DFT results

1. bismuth sesquioxide (Bi2O3) (Pbcn, orthorhombic): r²SCAN+rVV10 single-layer ionization energy (IE) 4.92 eV, single-layer electron affinity 1.45 eV, geometric thickness of one layer (without vdW radii) 2.11 Å, basal spacing of the crystal 5.00 Å, minimum interlayer atom–atom distance 3.15 Å
2. NiSbTe3 (C2/m, monoclinic): r²SCAN+rVV10 single-layer ionization energy (IE) 4.75 eV, single-layer electron affinity 4.68 eV, geometric thickness of one layer (without vdW radii) 5.08 Å, basal spacing of the crystal 5.70 Å, minimum interlayer atom–atom distance 3.43 Å